tetragonal NiCo<sub>2</sub>Zr<sub>5</sub> (I4/mcm) by r²SCAN → PDOS(E<sub>F</sub>) of zirconium 4d orbitals per eV per atom of Zr 1.07, PDOS(E<sub>F</sub>) of cobalt 3d orbitals per eV per atom of Co 0.86, PDOS(E<sub>F</sub>) of nickel 3d orbitals per eV per atom of Ni 0.64
monoclinic Ag<sub>2</sub>Na<sub>3</sub>KP<sub>2</sub> (Pm) by HSE → calculated E<sub>g</sub> 1.32 eV
monoclinic Ce<sub>3</sub>AsS<sub>5</sub>Cl<sub>2</sub> (Cc) by r²SCAN → shortest As–S distance 2.27 Å, shortest Ce–S distance 2.80 Å, shortest Ce–Cl distance 2.88 Å
Ti2V3Mn (R-3m) by r²SCAN → mean Bader basin volume V<sub>Bader</sub> of Ti 11.5 Å3, mean Bader basin volume V<sub>Bader</sub> of V 14.6 Å3, mean Bader basin volume V<sub>Bader</sub> of Mn 18.2 Å3
orthorhombic NpCe<sub>2</sub>N<sub>4</sub> (Pbam) by HSE → calculated E<sub>g</sub> 0.00 eV
monoclinic ThRb<sub>2</sub>O<sub>3</sub> (C2/m) by HSE → calculated E<sub>g</sub> 4.83 eV
SrCa3V4O12 (Pm) by HSE → calculated E<sub>g</sub> 1.68 eV
monoclinic Zn<sub>5</sub>Cu<sub>5</sub>Ni<sub>2</sub> (C2/m) by r²SCAN → real part of the dielectric function at 633 nm -12, imaginary permittivity ε″ at 633 nm 16
monoclinic BeLiCsH<sub>4</sub> (P2<sub>1</sub>/m) by r²SCAN → energy offset between the first and second valence bands 0.30 eV
orthorhombic TaNd<sub>3</sub>O<sub>7</sub> (C222<sub>1</sub>) by r2SCAN shifted to the HSE06 gap → static refractive index n(0) 2.02, high-frequency dielectric constant ε<sub>∞</sub> 4.07, refractive index at 589 nm 2.06, static electronic birefringence 0.043, Δn(589 nm) 0.048, ν<sub>d</sub> 38
rhombohedral PaFrAs<sub>2</sub> (R-3m) by r2SCAN+rVV10 → mean Bader basin volume V<sub>Bader</sub> of Fr 41.7 Å3, mean Bader basin volume V<sub>Bader</sub> of Pa 22.1 Å3, mean Bader basin volume V<sub>Bader</sub> of As 35.1 Å3
LiSc2I6 (P-1) by r2SCAN+rVV10 → electron effective mass m* 1.70 mₑ